First-principles data

At the HSE06 on r²SCAN geometries level, an O atom (bonded to 1 In, 1 Ga and 2 Zn at 1.92 to 2.18 Å) in amorphous InGaZnO4 (defect-free, quenched sample 4) (remark: such values missed their lab check; a learned potential made the glass; the sign means little, as η is near 1) shows a quadrupole coupling C_Q of ¹⁷O of 1.63 MHz.